Simulation summary

rhombohedral K3ScCl6 (R-3); HSE12; calculated smallest direct gap 6.419 eV; polycrystalline shear modulus in the Voigt-Reuss-Hill approximation 7.10 GPa; VRH-averaged elastic modulus E 18.63 GPa; C11 29.37 GPa; C12 14.09 GPa; C13 10.09 GPa